| crystal | space group | system | theory | remark | surface energy [J m-2] |
|---|---|---|---|---|---|
| Sc3AlO6 | R-3 | (21-34) surface | r²SCAN | - | 1.5 |
| potassium bismuth niobium oxide (K12BiNb3O16) | R3m | (12-32) facet | r²SCAN | may be polar | 0.5 |
| intermetallic Ti2Co3Ni3(0001) surface | P-6m2 | - | r²SCAN | - | 2.3 |
| tantalum iridium aluminum antimonide (Ta3Ir4Al2Sb3) | Fmm2 | (010) facet | r2SCAN+rVV10 | may be polar | 2.2 |
| lead zirconium nitride (Pb6Zr15N10) | P-3m1 | (0001) facet | r²SCAN | - | 0.1 |
| Ba2La2GeSe3 | Pmma | (001) surface | r2SCAN+rVV10 | - | 0.4 |
| CaYSi2Te6 | P312 | (11-26) surface | r2SCAN+rVV10 | - | 0.3 |
| nickel telluride (Ni2Te) | R3m | (0001) facet, treated as non-magnetic | r²SCAN | - | 0.1 |
| AsNbS2(0001) surface | P-3m1 | - | r²SCAN | - | 0.0 |
| Ca3Dy2Ge3O12 garnet(211) surface | - | - | r²SCAN | may be polar | 1.7 |
| Al12As23Ga11Ge2(11-20) surface | P3m1 | - | r²SCAN | - | 0.8 |
| BrGe16MoSi31Sn15(001) surface | P1 | - | r²SCAN | may be polar | 0.9 |
| YCu7O12 | Im-3 | (211) surface | r²SCAN | may be polar | 1.4 |
| La3AgSb2Te2 | Cc | (100) surface | r2SCAN+rVV10 | may be polar | 0.9 |
| LaOI (lanthanum oxyiodide) | I4/mmm | (001) facet | r²SCAN | - | 0.0 |
| L21 AlNi2Zr(110) surface | - | treated as non-magnetic | r²SCAN | - | 1.8 |
| Nb3Ni4P4S4(0001) surface | R3m | - | r²SCAN | - | 0.0 |
| ZnTiN2 | P21 | (10-1) surface | r2SCAN+rVV10 | - | 1.6 |
| CdSiP2 | I-42d | (110) surface | r2SCAN+rVV10 | - | 0.9 |
| BaC2K4N4O(001) surface | C2/m | - | r²SCAN | - | 0.3 |
| Cu2O4Si(101) surface | I41/amd | - | r2SCAN+U | - | 1.3 |
| Cl2Cu3O(010) surface | Imm2 | - | r²SCAN | - | 0.1 |
| AlGeSi4Ti3(001) surface | Cmcm | - | r²SCAN | - | 1.7 |
| platinum tin oxide (PtSn3O8) | Pmn21 | (001) facet | r2SCAN+rVV10 | may be polar | 1.8 |
| K2Ag | P63/mmc | (10-13) surface | r2SCAN+rVV10 | - | 0.0 |
| barium silver arsenide (Ba2Ag6As5) | I4/mmm | (001) facet | r²SCAN | - | 0.5 |
| Fe2Mo3O12 | P-1 | (01-1) surface | r2SCAN+U+rVV10 | perhaps lowered by a distortion | 0.4 |
| sodium bismuth scandium telluride (Na2BiScTe4) | P2/m | (111) facet | r2SCAN+rVV10 | - | 0.4 |
| rubidium scandium oxide (RbScO2) | P63/mmc | (0001) facet | r2SCAN+rVV10 | - | 0.8 |
| antiperovskite copper palladium nitride(100) surface | - | - | r²SCAN | - | 1.4 |
| strontium cobalt tantalum oxide (Sr2CoTaO6) | P-62c | (11-22) facet, treated as non-magnetic | r²SCAN | may be polar | 1.8 |
| Ag2HgGeSeS3 | Cm | (010) surface | r²SCAN | - | 0.3 |